r²SCAN run on orthorhombic La₁₁Rh₄Ga₉ (Cmmm) finished: resistivity–mean free path product along the worst axis = 45.8 ×10⁻¹⁶ Ω m²
r²SCAN run on tetragonal CaPd₂Ag (P4/mmm) finished: 4d orbital population per Pd atom (occupied states) = 9.6, centre of gravity of the occupied Pd 4d states with respect to the Fermi energy = -2.36 eV, 4d orbital population per Ag atom (occupied states) = 9.9, centre of gravity of the occupied Ag 4d states with respect to the Fermi energy = -4.73 eV
r²SCAN run on orthorhombic SrZn₂Al₄ (Cmmm) finished: spectral extent of optical hyperbolicity = 0.00 eV, avg. Im ε_inter for λ from 800 to 2500 nm = 42
r²SCAN run on hexagonal K₃Li₂Ba₃Al₄O₂(BO₃)₆F (P6̄2c) finished: in-plane electron effective mass m*_ab = 0.57 m_e, electron effective mass along the c axis = 0.46 m_e
r²SCAN run on monoclinic Na₄(O₂)₃ (Cc) finished: resistivity–mean free path product along the worst axis = 553 ×10⁻¹⁶ Ω m², spin polarization of the current = -100 %
r²SCAN+rVV10 run on triclinic C₁₅H₁₃Cl₃N₃NdO (P1̄) finished: hole mass 17° off the a-axis = 1.6 m_e, hole mass m_h at 20° off the b-axis = 4.6 m_e, hole effective mass m_h* at 18° to the [111] axis = 17 m_e
r²SCAN run on monoclinic Ag₅Al₂F₁₂ (C2/m) finished: m*_h,a = 8.0 m_e, m_h* along b = 16 m_e
r²SCAN run on hcp holmium (P6₃/mmc) finished: avg. Im ε_inter for λ from 800 to 2500 nm = 24
r²SCAN run on tetragonal BaMgIn (P4/nmm) finished: avg. Bader charge (Ba) = 1.13 e, avg. Bader charge (Mg) = 1.21 e, avg. Bader charge (In) = -2.34 e
r²SCAN run on tetragonal BaZnPF (P4/nmm) finished: 2p orbital population per F atom (occupied states) = 5.7, occupied F 2p band centre relative to the VBM = -5.39 eV
r²SCAN run on tetragonal YMn₂P₂ (I4/mmm) finished: 4d orbital population per Y atom (occupied states) = 2.2, 3d orbital population per Mn atom (occupied states) = 5.8, centre of gravity of the occupied Mn 3d states with respect to the Fermi energy = -2.73 eV, 3p orbital population per P atom (occupied states) = 3.9, centre of gravity of the occupied P 3p states with respect to the Fermi energy = -4.42 eV
r²SCAN run on tetragonal Sr₂Rh₄GaSb₃ (P4̄m2) finished: imaginary dielectric function ε_2 (interband only) at 0.5 eV = 75, imaginary dielectric function ε_2 (interband only) at 0.75 eV = 40, imaginary dielectric function ε_2 (interband only) at 1 eV = 33, imaginary dielectric function ε_2 (interband only) at 1.25 eV = 24, imaginary dielectric function ε_2 (interband only) at 1.5 eV = 18, imaginary dielectric function ε_2 (interband only) at 2 eV = 12